{"compound": "TaPt₆Al", "space_group": "P4/mmm, No. 123", "method": "EAM (force field)", "remark": "without LO-TO splitting", "ω_max(Γ) [cm^-1]": 261}
{"compound": "AgAuSn", "space_group": "R-3m, No. 166", "method": "AM05", "remark": "without LO-TO splitting", "ω_max(Γ) [cm^-1]": 190}
{"compound": "MgAu2Al", "space_group": "P4/mmm", "method": "HSE06", "remark": "without LO-TO splitting", "ω_max(Γ) [cm^-1]": 270}
{"compound": "ZrTiAs", "space_group": "I4/mmm, No. 139", "system": "under 15 GPa", "method": "MACE-MPA-0 (machine-learned potential)", "remark": "without LO-TO splitting", "ω_max(Γ) [cm^-1]": 352}